Computed values

According to HSE06, N on O's site next to Ti on Hf's site in HfO2 (Pca21) (charge 0, spin 1/2, on the O site with 3 Hf at a mean 2.10 Å, about C1 symmetry, nucleus: Hf with 6 O at 2.03 to 2.24 Å and 1 N at 2.26 Å, 2.26 Å from the atom with the most spin) (remark: hardly checked against measurements for such a metal; this charge is never the stable one; the electron may be partly the host's own; the isotropic part lacks core polarization) has an A_iso(¹⁷⁷Hf) of -16.4 MHz and a ¹⁷⁷Hf dipolar HFC A_dip (A∥ = A_iso + 2A_dip) of -0.35 MHz.